Crystal, System, Theory, ¹⁴N Fermi contact hyperfine constant [MHz], Dipolar hyperfine coupling T of ¹⁴N (A∥ = A_iso + 2T) [MHz], Atomic spin population (Voronoi partitioning) [electrons]
w-AlN, "yttrium–vacancy complex (Y_Al–V_N), charge 0, spin 1/2, about Cs symmetry, nucleus: N with 4 Al at 1.87 to 1.90 Å, 3.68 Å from the atom with the most spin, mean of 2 alike", DD-PBE0 on HSE06 geometries, 16.4, 1.89, 0.043